Computed values

Calculations on LiZn2Ge (Fm-3m) with r²SCAN, from the optical spectrum yield a ħω_p (Drude) of 7.93 eV.

Calculations on monoclinic Ga3Mg5 (C2/m, no. 12) with r²SCAN, from the optical spectrum yield a ħω_p (Drude) of 5.54 eV.

With r²SCAN, from the optical spectrum, we obtain for tetragonal CRh5RuSc2 (I4mm, no. 107) a ħω_p (Drude) of 5.07 eV.

With PBE, from the optical spectrum, we obtain for orthorhombic BLuPt (Pnma, no. 62) (wavelength: 633, thickness: 10) a ħω_p (Drude) of 3.10 eV.

With r²SCAN, from the optical spectrum, we obtain for tetragonal N2ScTi (P4/mmm, no. 123) a ħω_p (Drude) of 5.91 eV.

With r²SCAN+rVV10, from the optical spectrum, we obtain for Na4In2H (Cmmm) a ħω_p (Drude) of 4.14 eV.

Calculations on HgMo6S8 Chevrel phase with r²SCAN, from the optical spectrum yield a ħω_p (Drude) of 1.72 eV.

With PBEsol, from the optical spectrum, we obtain for orthorhombic CMg3Th (Cmcm, no. 63) (wavelength: 532, thickness: 10) a ħω_p (Drude) of 4.00 eV.